- monoclinic HfO2, defect pair of substitutional tantalum on the hafnium site and substitutional zirconium on the hafnium site, charge 0, spin 1/2, about C1 symmetry, nucleus: Hf with 7 O at 2.04 to 2.25 Å, 3.42 Å from the atom with the most spin: HSE06 (remark: hardly checked against measurements for such a metal; the isotropic part lacks core polarization) principal ¹⁷⁷Hf hyperfine value (smallest in size) 22.8 MHz, principal ¹⁷⁷Hf hyperfine value (middle in size) 24.0 MHz, principal ¹⁷⁷Hf hyperfine value (largest in size) 24.6 MHz
- amorphous In-Ga-Zn-O (In:Ga:Zn = 1:1:2), O atom (neighbours Ga at 1.92 Å (which has 4 O), Zn at 1.97 Å (4 O), Zn at 1.99 Å (4 O), Zn at 2.05 Å (4 O); 2.48 Å from the defect) at an O vacancy (charge +2; the missing O was bonded to 1 In and 3 Zn; nearest metals Zn at 2.0 Å, Zn at 2.0 Å, Zn at 2.3 Å, In at 2.4 Å and In at 3.3 Å): r²SCAN with half a core hole (remark: such values missed their lab check; a learned potential made the glass; includes a lasting rearrangement of the glass) shift of the onset of the O K-edge absorption (relative to the same atom without the defect) -0.09 eV, shift of the centroid of the O K-edge absorption (relative to the same atom without the defect) -0.25 eV
- SiCl3I* → SiCl2I* + Cl* on the Si-terminated Mo5Si3(110) surface: harmonic transition-state theory on rev-vdW-DF2 (remark: this method missed its lab check on barriers; DFT didn't follow the whole path) log10 of the forward rate constant in s⁻¹ (200 °C) 10.8, log10 of the forward rate constant in s⁻¹ (300 °C) 11.1, log10 of the forward rate constant in s⁻¹ (400 °C) 11.4, log10 of the backward rate constant in s⁻¹ (300 °C, per site at unit coverages) -2.0, log10 of the reaction probability per collision from the gas (300 °C) -0.4
- hafnon (HfSiO4), defect pair of antisite silicon on the hafnium sublattice and a vacant oxygen site, minimum-energy configuration at every charge state: HSE06 (remark: not checked against measurements) relaxation volume (charge -1, Fermi level at the valence band top) -0.4 Å³, relaxation volume (charge -1, Fermi level at the conduction band bottom) -4.3 Å³
- alpha-Al2O3, substitutional molybdenum on the aluminum site, net spin moment: 2 μB for charge -1, 1 μB for charge -2: r2SCAN (remark: such values missed their lab check) relaxation energy (charge -1, from the geometry of charge -2) 1.21 eV, Huang Rhys factor (charge -1, from the geometry of charge -2) 19, effective phonon energy (charge -1, along the -1/-2 configuration coordinate) 54 meV, effective phonon energy (charge -2, along the -1/-2 configuration coordinate) 51 meV, emission width at 0 K (hole capture at charge -2) 0.70 eV
- Ir self-diffusion along the coincidence interface of Ir(111) with bcc Ta(110), matched at 6:5 surface cells, rotated by 19.5°, Ta strained by 0.8% and -1.3%: PBEsol (remark: the same calculation in r2SCAN missed its lab check; an idealized interface; metastable, as the host can rebuild around the defect) migration barrier of the Ir vacancy (along [-101]) 1.49 eV, migration barrier of the Ir vacancy (along [1-21]) 1.53 eV
- second intermediate in the aqueous cleavage of the Ge-Ge bond of Ge(OH)2F-GeH3 (a cluster model of germanium) by HF2⁻, 3 further explicit waters, etchant at 1 mol/L, associative path; at this point: adduct: B3LYP-D4/C-PCM Ge-Ge distance (bond to the leaving group) 2.448 Å
- gas-phase ligand exchange Co(acac)2 + AlH(CH3)2 → CoH(acac) + Al(acac)(CH3)2, acac: acetylacetonate: ωB97M-V//ωB97X-D3(BJ) (remark: not checked against measurements) reaction enthalpy at 298 K -70.1 kJ/mol, Gibbs energy of reaction at 100 °C and 1 bar -73.9 kJ/mol, Gibbs energy of reaction at 200 °C and 1 bar -75.9 kJ/mol, Gibbs energy of reaction at 300 °C and 1 bar -78.0 kJ/mol, Gibbs energy of reaction at 400 °C and 1 bar -80.4 kJ/mol